Calculations on an In atom (with a share of the trapped electrons; neighbours O at 2.17, 2.17, 2.24, 2.27 and 2.33 Å; H at 2.38 Å; nearest metal In at 3.09 Å; 1.96 Å from the defect) at an O vacancy holding one H (charge -1; as H on metal; the missing O was bonded to 2 In and 2 Ga; nearest metals In at 1.6 Å, In at 2.0 Å, Ga at 2.2 Å, Ga at 3.0 Å and Ga at 3.3 Å) in a-InGaO (In:Ga = 2:1) with DFT-r2SCAN (remark: not checked against measurements; a learned potential made the glass; it may ionize in a larger cell; metals trap two of the electrons, and in HSE06 such forms are almost never as stable as charge +1; includes a lasting rearrangement of the glass; without the cell's charged background, about 0.2 eV higher per unit of positive charge; with the core hole its sign may differ) yield an initial-state chemical shift of the In 1s binding energy from its mean in the defect-free film of 0.18 eV and an initial-state indium 1s core-electron binding energy minus that of the same atom without the defect of 0.58 eV.

Calculations on an In atom (bonded to 5 O; to 6 O without the defect; 3.78 Å from the defect) at an O vacancy holding one H (charge +1; as H on metal; the missing O was bonded to 3 In and 1 Zn; nearest metals In at 2.1 Å, Zn at 2.4 Å, In at 2.6 Å, In at 2.7 Å and In at 3.0 Å) in a-InZnO (In:Zn = 2:1) with DFT-r2SCAN (remark: not checked against measurements; a learned potential made the glass; includes a lasting rearrangement of the glass; without the cell's charged background, about 0.2 eV higher per unit of positive charge; with the core hole its sign may differ) yield an initial-state chemical shift of the In 1s binding energy from its mean in the defect-free film of -0.27 eV and an initial-state indium 1s core-electron binding energy minus that of the same atom without the defect of 0.15 eV.

Calculations on an In atom (bonded to 5 O and 1 H; to 6 O without the defect; 2.20 Å from the defect) at an O vacancy holding one H (charge +1; as H on metal; the missing O was bonded to 1 In, 1 Ga and 1 Zn; nearest metals Ga at 1.8 Å, Zn at 2.0 Å, In at 2.2 Å, In at 3.3 Å and In at 3.7 Å) in amorphous oxide with a metal composition of In:Ga:Zn = 10:1:1 with DFT-r2SCAN (remark: not checked against measurements; a learned potential made the glass; the structure isn't a minimum in HSE06; without the cell's charged background, about 0.2 eV higher per unit of positive charge; with the core hole its sign may differ) yield an initial-state chemical shift of the In 1s binding energy from its mean in the defect-free film of -0.47 eV and an initial-state indium 1s core-electron binding energy minus that of the same atom without the defect of 0.47 eV.

With DFT-r2SCAN, we obtain for an In atom (with a share of the trapped electrons; neighbours O at 2.04, 2.12 and 2.29 Å; nearest metal In at 3.03 Å; 1.57 Å from the defect) at an O vacancy (charge 0; the missing O was bonded to 3 In; nearest metals In at 1.6 Å, In at 1.9 Å, In at 2.1 Å, In at 3.6 Å and In at 3.6 Å) in a-InZnO (In:Zn = 5:1) (remark: not checked against measurements; a learned potential made the glass; with the core hole its sign may differ) an initial-state chemical shift of the In 1s binding energy from its mean in the defect-free film of 0.65 eV and an initial-state indium 1s core-electron binding energy minus that of the same atom without the defect of 0.46 eV.